Simulation summary

At the r²SCAN+D3(BJ)-ATM level, a (101)-oriented NaAlH4 surface (space group I41/a, no. 88) (4.5 Å film) shows an E_vac − E_VBM of 6.8 eV.

At the GGA-PBEsol level, a (11-20)-oriented CdHg2ZnS4 surface (space group P3m1, no. 156) (8.1 Å film) shows an E_vac − E_VBM of 5.9 eV.

At the GGA-PBEsol level, a (010)-oriented Hg2ZnTe3 surface (space group Cc, no. 9) (6.8 Å film) shows an E_vac − E_VBM of 5.0 eV.

According to r²SCAN, a (010)-oriented Ba2HgAsSb surface (space group P21/m, no. 11) (14.1 Å film) has an E_vac − E_VBM of 3.8 eV.

At the MS1 level, a (110)-oriented MgHfNi2Bi2 surface (space group I-42d, no. 122) (4.4 Å film) shows an E_vac − E_VBM of 3.9 eV.

At the DFT-LDA level, a neutral Sn vacancy in a sheet of ZrTiSnS6 (36-atom cell) shows an E_vac − E_VBM of 6.5 eV.

According to DFT-LDA, a 2D sheet of TiSnS3Se (remark: doubtful) has an E_vac − E_VBM of 6.2 eV.

At the DFT-LDA level, a (100)-oriented La2OSe2 surface (space group Cmc21, no. 36) (4.2 Å film) shows an E_vac − E_VBM of 6.0 eV.

At the GGA-PBEsol level, a (101)-oriented AcZnAsO surface (space group P4/nmm, no. 129) (11.3 Å film) shows an E_vac − E_VBM of 2.6 eV.

At the DFT-LDA level, a (010)-oriented CdZn3S4 surface (space group Cm, no. 8) (9.6 Å film) shows an E_vac − E_VBM of 6.1 eV.

At the TASK level, a (010)-oriented SrTeO4 surface (space group P2/c, no. 13) (18.1 Å film) shows an E_vac − E_VBM of 5.6 eV.

At the HLE16 level, a (001)-oriented RaAg2SiSe4 surface (space group I222, no. 23) (12.5 Å film) shows an E_vac − E_VBM of 6.2 eV.

At the r²SCAN+D3(BJ) level, a sheet of Ga2SeS (space group R3m) (2 layers) (remark: doubtful) shows an E_vac − E_VBM of 5.7 eV.

At the r²SCAN+D3(BJ) level, a (100)-oriented MgAg2SiS4 surface (space group I-42m, no. 121) (11.0 Å film) shows an E_vac − E_VBM of 6.5 eV.

According to HSE, a (100)-oriented CsCaBr3 surface (space group Cmcm, no. 63) (8.6 Å film) has an E_vac − E_VBM of 6.6 eV.

According to GGA-PBEsol, a (100)-oriented ScBiSe3 surface (space group P21/m, no. 11) (13.0 Å film) has an E_vac − E_VBM of 6.0 eV.